First-principles data

PBEsol run on Sc2Rh6B (space group Fm-3m), (111) face, 18.3 Å thick film finished: surface energy = 2.41 J/m²
SCAN+rVV10 run on MnNiSe2O8 (space group P-3m1) (remark: not the ground state) finished: calculated widest gap near the Fermi level = 2.059 eV, calculated gap between filled and empty levels = 2.059 eV
r2SCAN run on Al3GaN2PSb (space group Amm2) finished: mean distance from Al to its 2 nearest neighbours = 1.982 Å
PBEsol run on Sc4Au3In (space group R-3m), (11-20) face, 9.6 Å thick film finished: surface energy = 1.18 J/m²
HSE06 run on Cu2HgSnSSe3 (space group Cm), Cl substituting for Se (site 1 of 2), 1 in 12 (remark: doubtful: it includes the strain energy of another functional's geometry) finished: substitution energy = 0.51 eV
r2SCAN run on cubic tungsten trioxide, Cu atom occupying a W lattice site (CuW), 1/8 substitution finished: substitution energy = 12.41 eV
r2SCAN run on Ta2CrS5Se (space group Cm), Bi atom occupying a Se lattice site (BiSe), 1/4 substitution (remark: doubtful: it includes the strain energy of another functional's geometry) finished: substitution energy = 1.84 eV
r2SCAN run on Rb2MgCl2Br2 (space group I4/mmm) finished: calculated widest gap near the Fermi level = 5.098 eV, calculated gap between filled and empty levels = 5.098 eV
TM run on Lu2CCl2 (space group R-3m), sheet, 1 layer finished: calculated band gap = 0.93 eV
r2SCAN+D3(BJ) run on PdGeSe4 (space group P2/m) finished: density of states within about 0.2 eV of the Fermi level = 0.125 states/eV per atom
PBEsol run on TaV2Mn3 (space group P4/mmm), neutral Mn vacancy (Vac_Mn) (next to 6 Mn, 4 Ta and 4 V), cell size N_atoms = 24 finished: density of states within about 0.4 eV of the Fermi level = 0.571 states/eV per atom
PBEsol+SOC run on B6PAs3Sb2 (space group P3m1), neutral P vacancy (VP), cell size N_atoms = 48 finished: net spin moment of the cell = 1.001 μB, largest orbital moment on one atom, in size = 0.000 μB